Computed values

When interstitial H in CdPdSn2O6 in Cmmm is calculated with the study of a defect in HSE06 (with r2SCAN+rVV10's lattice and size correction), the formation energy of interstitial H⁺ at the valence-band top, from H2 gas, by HSE06 is 0.80 eV.
When the H_i defect in Al2Ge5O13 in #2 is calculated with the study of a defect in HSE06 (with r2SCAN+rVV10's lattice and size correction), the formation energy of interstitial H⁺ at the valence-band top, from H2 gas, by HSE06 is -1.79 eV.
We ran the study of a defect in HSE06 (with r2SCAN+rVV10's lattice and size correction) on the H_i defect in ordered KHg0.5Cd0.5F3 in #14 and found that its formation energy of interstitial H⁺ at the valence-band top, from H2 gas, by HSE06 is -2.09 eV.
We ran the study of a defect in HSE06 (with r2SCAN's lattice and size correction) on the H_i defect in NaSrInO3 in #12 and found that its formation energy of interstitial H⁺ at the valence-band top, from H2 gas, by HSE06 is -1.85 eV.
When the H_i defect in β-gallium oxide in #12 is calculated with the study of a defect in HSE06 (with r2SCAN's lattice and size correction), the formation energy of interstitial H⁺ at the valence-band top, from H2 gas, by HSE06 is -2.29 eV.
We ran the study of a defect in HSE06 (with r2SCAN's lattice and size correction) on the H_i defect in orthorhombic barium disilicide in #62 and found that its formation energy of interstitial H⁺ at the valence-band top, from H2 gas, by HSE06 is 0.40 eV.
When the H_i defect in NaSrCaInO4 in #13 is calculated with the study of a defect in HSE06 (with r2SCAN's lattice and size correction), the formation energy of interstitial H⁺ at the valence-band top, from H2 gas, by HSE06 is -1.75 eV.